* Ni2Pd2TiZrHfAs4 in Pm, no. 6, neutral Hf vacancy (V_Hf), 44 atoms per supercell, pure elements as reference: AM05 (remark: doubtful: it includes the strain energy of another functional's geometry) E_form 3.47 eV
* Al3Au7 in P63mc, no. 186, neutral antisite Al on the Au sublattice (Al_Au) (12-fold site), 40-site supercell, μ_Al at the Al-rich limit: r2SCAN (remark: doubtful) E_form -0.18 eV
* AuRb5O2Po in P4/mmm, no. 123, neutral Po vacancy (V_Po), 36 atoms per supercell, pure elements as reference: PET-MAD-S 1.6 (machine-learned potential) E_form 3.92 eV
* CdAg2GeTe4 in I-4, no. 82, neutral Ag vacancy (V_Ag) (site 1 of 2), 32 atoms per supercell, pure elements as reference: HSE06 (remark: doubtful: it includes the strain energy of another functional's geometry) E_form 1.14 eV
* MgAs2O6 in P-31m, neutral As interstitial, 27-atom cell, from the pure elements: HSE06 (remark: doubtful: it includes the strain energy of another functional's geometry) E_form 7.17 eV
* Rh5IrMo2 in Amm2, no. 38, neutral antisite Rh on the Ir sublattice (Rh_Ir), 32 atoms per supercell, pure elements as reference: r2SCAN E_form 0.17 eV
* VNb2HfC4 in I4/mmm, no. 139, neutral Hf vacancy (Vac_Hf), 32 atoms per supercell, pure elements as reference: r2SCAN+D3(BJ)-ATM+SOC (remark: doubtful: it includes the strain energy of another functional's geometry) E_form 6.31 eV
* SnGe3 in I-42d, no. 122, neutral H at an interstitial site (H_i), 32-site supercell, μ_Ge at the Ge-rich limit: LDA (remark: doubtful: it includes the strain energy of another functional's geometry) E_form 0.91 eV
* ZrMg2O4 in C2/m, no. 12, neutral Zr vacancy (V_Zr), 42 atoms per supercell, pure elements as reference: optB88-vdW (remark: doubtful: it includes the strain energy of another functional's geometry) E_form 16.78 eV
* TiHf3O8 in P-43m, no. 215, neutral interstitial Hf (Hf_i), 24 atoms per supercell, pure elements as reference: LAK (remark: doubtful: it includes the strain energy of another functional's geometry) E_form 5.24 eV
* SnAlCuSe4 in Imma, no. 74, neutral antisite Sn on the Cu sublattice (Sn_Cu), 28 atoms per supercell, pure elements as reference: r2SCAN E_form 1.78 eV
* Pd3IrSc2Si4 in P-4m2, no. 115, neutral antisite Si on the Pd sublattice (Si_Pd) (5-fold site), 40 atoms per supercell, pure elements as reference: HSE06 (remark: doubtful: it includes the strain energy of another functional's geometry) E_form 2.02 eV